optB88-vdW//rev-vdW-DF2 predicts that Ta(NH)F$_3$* decomposition to TaF$_3$* and NH* over the N-terminated (10-11) facet of epsilon-TaN (remark: the same calculation in rev-vdW-DF2 missed its lab check; the saddle has no imaginary mode on a rigid slab) has an E$_{TS}$ − E$_{IS}$, with the adsorbed reactant as initial state of 0.69 eV. transition-state theory on rev-vdW-DF2//r2SCAN+rVV10 gives H2 adsorbed on a full inhibitor layer of 3-hexyne (bound by hexyne → C6H9* + ½ H2; 3.4 per nm²) on clean (110) surface of tungsten (1.48 nm² periodic slab, gas held at 10 Pa) (remark: r2SCAN+rVV10 missed its lab check on layers' densities and losses) a common logarithm of the fraction of sites occupied by the intact molecule at equilibrium at 250 °C, disregarding reactions of -7.4. ωB97X-D3(BJ) gives gaseous AlClI⁻ (singlet, anion of: chloroiodoaluminium) a ZPE correction of 0.045 eV. transition-state theory on RPBE with r2SCAN+rVV10's prefactor predicts that a single Cu adatom at a close-packed step on Cu(100) with Al in every other edge site (remark: the same calculation in r2SCAN+rVV10 missed its lab check on barriers; the added element's arrangement is assumed) has a hop-over (roll-over) step-descent rate per path at 25 °C of 8700 s⁻¹, a hop-over (roll-over) step-descent rate per path at 100 °C of 480000 s⁻¹, a hop-over (roll-over) step-descent rate per path at 250 °C of 4.6e+07 s⁻¹ and a hop-over (roll-over) step-descent rate per path at 400 °C of 5.8e+08 s⁻¹. DFT-HSE06 predicts that monoclinic (P21/c) HfO$_2$ where Gd and Ce occupy 6.25% and 3.12% of the cation sites and compensating vacancies occupy 1.56% of the O sites (σ = 0, single SQS configuration, Hf$_{29}$Gd$_2$CeO$_{63}$) (remark: not checked against measurements; 4f levels left out) has a calculated bandgap (counting any defect levels) of 3.74 eV. r2SCAN+rVV10 predicts that the reaction GeH4(g) → GeH3* + H* (dissociative adsorption) at two neighbouring rebonded atoms at a step's foot (bare Ge and bare Ge) on otherwise H-passivated Si(001)-2×1 surface with rebonded SB steps (surface cell area 4.73 nm²) (remark: this method missed its lab check on barriers) has an E$_a$ from the adsorbed state of 0.11 eV, a ΔE$_{TS}$ with reactants at infinite separation as reference of -0.18 eV and a barrier for the reverse reaction of 1.93 eV. DFT-HSE06 gives the point defect $\mathrm{O_{N}}$ in beta-silicon nitride (charge -2, spin 1/2, on the N site with 3 Si at a mean 1.74 Å, about C1 symmetry, nucleus: O with 2 Si at 1.65 to 1.68 Å, part of the defect, 1.65 Å from the atom with the most spin) (remark: this charge is never the stable one) a ¹⁷O HFC principal value A$_{ii}$ (lowest in magnitude) of 0.23 MHz, a ¹⁷O A-tensor eigenvalue of intermediate magnitude of 2.74 MHz, an oxygen-17 hyperfine interaction tensor eigenvalue farthest from zero of -22.3 MHz and a core contribution to the ¹⁷O Fermi contact term of 6.35 MHz. B3LYP-D4/C-PCM with no outer waters gives aqueous [TiO(C2H4NO2)(OH)3(H2O)]²⁻ (distorted octahedral, singlet, ligand bound by 1 amine N; ligand, in any protonation state: glycinate) a largest harmonic wavenumber of 3825 cm⁻¹. r2SCAN ΔSCF on r2SCAN+rVV10 geometries gives an F atom (in F2N; bonded to N; one of 2 alike) of reacted NF3 (split into CH3F2N (with CH3 from the slab, with no bond to the surface) and F (on Si)) on amorphous SiO$_2$ surface at a coverage of 4.1 Si-CH$_3$ groups per nm² (surface coverage 0.69 nm⁻²) (remark: not checked against measurements; one small patch, and a learned potential made the glass; other products may be lower) a F 1s core-electron binding energy shift (ΔCEBE) relative to F bound to N in an isolated NF$_3$ molecule of -2.33 eV, an initial-state part of BE(F 1s) − BE(1s of N-bonded F in NF$_3$ gas) of -1.26 eV and a final-state effect on the F 1s core-electron binding energy shift from F bonded to N in gaseous NF$_3$ of -1.07 eV. DFT-r2SCAN predicts that an O atom (bonded to 2 Ga and 1 Zn; 3.70 Å from the defect) at an O vacancy holding one H (charge -1; as H on metal; the missing O was bonded to 2 In and 1 Zn; nearest metals In at 1.9 Å, In at 2.0 Å, In at 2.6 Å, Ga at 3.2 Å and Ga at 3.3 Å) in amorphous InGaZnO4 (cooled at 270 K/ps) (remark: such values missed their lab check; a learned potential made the glass; metals trap two of the electrons, and in HSE06 such forms are almost never as stable as charge +1; includes a lasting rearrangement of the glass) has a C_Q(¹⁷O) of 5.65 MHz and an electric field gradient asymmetry parameter of 0.46. HSE06 on r2SCAN+rVV10 geometries gives Sc in place of Ga paired with a vacancy of N at the 180° domain wall on (21-30) in wurtzite GaN (an IDB* with a kink every 2½ cells, whose step moves those kinks, charge +1, defect at (0.333, 0.667, 0) and (0.333, 0.667, -0.5) of the non-polar parent's cell, one defect per 87 Å² of wall) (remark: not checked against measurements) an E$_b$ of the pristine domain wall (same wall area) of 1.137 eV. optB88-vdW//rev-vdW-DF2 predicts that the dissociation of adsorbed CH$_3$NH$_2$ into adsorbed CH$_3$ and NH$_2$ on the Si-terminated (112) surface of tetragonal MoSi$_2$ (remark: not checked against measurements) has a surface reaction energy ΔE, each adsorbate in its own cell of -1.24 eV.